{"compound": "MoTe2", "system": "sheet, isotropic in-plane strain of +2.4%", "method": "PET-OMat-S (machine-learned potential)", "minimum optical phonon frequency ω_min at the Γ point (imaginary modes negative) [cm^-1]": 112.6}
{"compound": "Ta3NiC4", "space_group": "Immm", "method": "PET-OMat-S (machine-learned potential)", "minimum optical phonon frequency ω_min at the Γ point (imaginary modes negative) [cm^-1]": 93.39}
{"compound": "PbZnS2", "space_group": "P3m1", "method": "revPBE", "minimum optical phonon frequency ω_min at the Γ point (imaginary modes negative) [cm^-1]": 31.86}
{"compound": "orthorhombic perovskite BaTiO3", "method": "PBEsol", "remark": "doubtful", "minimum optical phonon frequency ω_min at the Γ point (imaginary modes negative) [cm^-1]": -78.67}
{"compound": "CuSnO2", "space_group": "P4mm", "method": "PBE+D3(BJ)", "minimum optical phonon frequency ω_min at the Γ point (imaginary modes negative) [cm^-1]": 147.5}
{"compound": "Sc2AlN3", "space_group": "I4/mmm", "system": "+2.4% biaxial strain in the (110) plane, other dimensions held", "method": "PET-OMat-S+D3(BJ) (machine-learned potential)", "minimum optical phonon frequency ω_min at the Γ point (imaginary modes negative) [cm^-1]": -129.0}
{"compound": "Ga3AlN3P", "space_group": "P3m1", "method": "MACE-MPA-0 (machine-learned potential)", "minimum optical phonon frequency ω_min at the Γ point (imaginary modes negative) [cm^-1]": 78.67}
{"compound": "B4As3Sb", "space_group": "Cm", "system": "(001) biaxial strain, ε = -3%", "method": "PBEsol", "minimum optical phonon frequency ω_min at the Γ point (imaginary modes negative) [cm^-1]": 107.9}
{"compound": "CdV2GeO6", "space_group": "R3", "method": "SevenNet-l3i5 (machine-learned potential)", "minimum optical phonon frequency ω_min at the Γ point (imaginary modes negative) [cm^-1]": -55.37}
{"compound": "Sn2GeC", "space_group": "P-4m2", "method": "PBEsol", "minimum optical phonon frequency ω_min at the Γ point (imaginary modes negative) [cm^-1]": 69.34}
{"compound": "In6N2As3Sb", "space_group": "P3m1", "method": "PET-MAD-S 1.6 (machine-learned potential)", "minimum optical phonon frequency ω_min at the Γ point (imaginary modes negative) [cm^-1]": 26.58}
{"compound": "Au2ZnSnTe4", "space_group": "I-42m", "method": "MACE-MPA-0 (machine-learned potential)", "minimum optical phonon frequency ω_min at the Γ point (imaginary modes negative) [cm^-1]": 24.07}